rhombohedral IrTeO6 (space group No. 148) by r2SCAN -> max. atomic moment 0.92 Bohr magnetons, μ_0M_s 0.00 T, abs(P(EF)) 0.0 %, ferromagnetic stabilization energy relative to the lowest competing magnetic order -73.8 meV per magnetic atom
orthorhombic SnMnBaP2 (space group No. 63) by r2SCAN -> max. atomic moment 3.74 Bohr magnetons, μ_0M_s 0.00 T, abs(P(EF)) 0.0 %, ferromagnetic stabilization energy relative to the lowest competing magnetic order -480 meV per magnetic atom
NaVW2O8 (space group P2/c) by r²SCAN+U -> max. atomic moment 1.49 Bohr magnetons, μ_0M_s 0.00 T, ferromagnetic stabilization energy relative to the lowest competing magnetic order -30 meV per magnetic atom
Mn4F11 (space group P1) by r²SCAN+U -> max. atomic moment 4.05 Bohr magnetons, μ_0M_s 1.04 T, ferromagnetic stabilization energy relative to the lowest competing magnetic order 3 meV per magnetic atom
orthorhombic ordered Cs0.5Na0.5CrS2 (space group No. 74) by PBE -> max. atomic moment 3.08 Bohr magnetons, μ_0M_s 0.42 T, ferromagnetic stabilization energy relative to the lowest competing magnetic order 33 meV per magnetic atom
monoclinic CrFeCsF7 (space group No. 4) by r²SCAN+rVV10 (remark: the magnetic order is undecided) -> max. atomic moment 3.96 Bohr magnetons, μ_0M_s 0.16 T, ferromagnetic stabilization energy relative to the lowest competing magnetic order -35 meV per magnetic atom
cubic RePbO3 (space group No. 221) by r2SCAN -> max. atomic moment 1.20 Bohr magnetons, μ_0M_s 0.00 T, ferromagnetic stabilization energy relative to the lowest competing magnetic order -434 meV per magnetic atom
monoclinic cerium(III) carbodiimide (space group No. 12) by r²SCAN+rVV10 -> max. atomic moment 0.94 Bohr magnetons